First-principles data

Calculations on triclinic C$_{24}$H$_{10}$Cr$_2$F$_4$O$_{10}$P$_2$ in #2 with r2SCAN+rVV10 yield a P 3p orbital occupancy per atom of 2.7, an occupied P 3p band center relative to the valence band maximum of -4.06 eV, an O 2p orbital occupancy per atom of 4.4, an occupied O 2p band center relative to the valence band maximum of -6.07 eV, a F 2p orbital occupancy per atom of 5.1 and an occupied F 2p band center relative to the valence band maximum of -6.34 eV.
With r²SCAN, we obtain for Zr12Zn3Al in P4/mmm a Zr 4d orbital occupancy per atom of 3.2, a band center ε_4d − E$_F$ of occupied Zr states of -1.38 eV, a Zn 3d orbital occupancy per atom of 9.9, a band center ε_3d − E$_F$ of occupied Zn states of -6.76 eV, an Al 3p orbital occupancy per atom of 2.5 and a band center ε_3p − E$_F$ of occupied Al states of -2.17 eV.
With r²SCAN, we obtain for orthorhombic Al$_5$NiRh$_6$ in #65 a Ni 3d orbital occupancy per atom of 8.6, a band center ε_3d − E$_F$ of occupied Ni states of -2.31 eV, a Rh 4d orbital occupancy per atom of 8.5, a band center ε_4d − E$_F$ of occupied Rh states of -3.16 eV, an Al 3p orbital occupancy per atom of 2.1 and a band center ε_3p − E$_F$ of occupied Al states of -4.46 eV.
Calculations on trigonal Ga$_2$NiS$_4$ in #164 with r2SCAN+rVV10 yield a Ni 3d orbital occupancy per atom of 8.5, an occupied Ni 3d band center relative to the valence band maximum of -2.59 eV, a Ga 4s orbital occupancy per atom of 1.0, an occupied Ga 4s band center relative to the valence band maximum of -8.90 eV, a Ga 4p orbital occupancy per atom of 1.7 and a S 3p orbital occupancy per atom of 4.6.
Calculations on MgCo6As2P2 in Amm2 with r²SCAN yield a P 3p orbital occupancy per atom of 3.8 and a band center ε_3p − E$_F$ of occupied P states of -5.18 eV.
With r²SCAN, we obtain for tetragonal Cu$_5$Y$_4$Zr in #123 an Y 4d orbital occupancy per atom of 2.3, a band center ε_4d − E$_F$ of occupied Y states of -1.99 eV, a Zr 4d orbital occupancy per atom of 3.2, a band center ε_4d − E$_F$ of occupied Zr states of -2.00 eV, a Cu 3d orbital occupancy per atom of 9.7 and a band center ε_3d − E$_F$ of occupied Cu states of -3.22 eV.
Calculations on orthorhombic CuKO$_4$P in #61 with r2SCAN+U yield an O 2p orbital occupancy per atom of 5.1 and an occupied O 2p band center relative to the valence band maximum of -2.89 eV.
Calculations on monoclinic Ag$_2$CdGeSe$_2$Te$_2$ in #5 with r2SCAN+rVV10 yield a Ge 4p orbital occupancy per atom of 2.3, a Te 5s orbital occupancy per atom of 1.8, an occupied Te 5s band center relative to the valence band maximum of -11.24 eV, a Te 5p orbital occupancy per atom of 4.6, an occupied Te 5p band center relative to the valence band maximum of -2.60 eV and a Se 4p orbital occupancy per atom of 4.7.
With r²SCAN, we obtain for monoclinic As$_4$Hf$_2$NiPd$_3$Ti in #6 a Hf 5d orbital occupancy per atom of 3.1, a band center ε_5d − E$_F$ of occupied Hf states of -3.30 eV, a Ti 3d orbital occupancy per atom of 2.9, a band center ε_3d − E$_F$ of occupied Ti states of -2.32 eV, a Ni 3d orbital occupancy per atom of 8.9 and a band center ε_3d − E$_F$ of occupied Ni states of -2.15 eV.
With r²SCAN, we obtain for monoclinic Al$_2$BiInS$_6$ in #15 an Al 3p orbital occupancy per atom of 1.6, a S 3p orbital occupancy per atom of 4.7 and an occupied S 3p band center relative to the valence band maximum of -2.51 eV.
With r2SCAN+rVV10, we obtain for tetragonal AuCuTe$_2$ in #122 a Te 5p orbital occupancy per atom of 4.5 and a band center ε_5p − E$_F$ of occupied Te states of -3.05 eV.
Calculations on hexagonal Ga$_3$Ti$_2$Zr$_3$ in #193 with r²SCAN yield a Ga 4p orbital occupancy per atom of 2.6 and a band center ε_4p − E$_F$ of occupied Ga states of -1.85 eV.
With r2SCAN+rVV10, we obtain for monoclinic Se$_2$TeZn$_3$ in #9 a Se 4p orbital occupancy per atom of 5.2 and an occupied Se 4p band center relative to the valence band maximum of -2.81 eV.
With r²SCAN, we obtain for monoclinic Ga$_2$Ge$_5$La$_4$ in #10 a La 5d orbital occupancy per atom of 2.1, a band center ε_5d − E$_F$ of occupied La states of -2.09 eV, a La 4f orbital occupancy per atom of 0.1, a band center ε_4f − E$_F$ of occupied La states of -1.57 eV, a Ga 4s orbital occupancy per atom of 1.0 and a band center ε_4s − E$_F$ of occupied Ga states of -6.85 eV.
With r2SCAN+rVV10, we obtain for monoclinic Br$_3$GaRb in #14 a Rb 4p orbital occupancy per atom of 6.0, an occupied Rb 4p band center relative to the valence band maximum of -9.77 eV, a Ga 4s orbital occupancy per atom of 1.1, an occupied Ga 4s band center relative to the valence band maximum of -6.13 eV, a Ga 4p orbital occupancy per atom of 1.7 and a Br 4p orbital occupancy per atom of 5.4.
Calculations on monoclinic Ga$_3$In$_4$Zn in #12 with r²SCAN yield a Zn 3d orbital occupancy per atom of 10, a band center ε_3d − E$_F$ of occupied Zn states of -7.77 eV, an In 5s orbital occupancy per atom of 1.3, a band center ε_5s − E$_F$ of occupied In states of -4.56 eV, an In 5p orbital occupancy per atom of 1.6 and a band center ε_5p − E$_F$ of occupied In states of -3.76 eV.